Calculated properties

PbSrGe2O6 in P4/mmm was studied in r²SCAN, where its bulk modulus B equals 193 GPa.
InGa5Al2S8 in P3m1 was studied in PET-OMAD-S+D3(BJ) (machine-learned potential), where its bulk modulus B equals 42 GPa.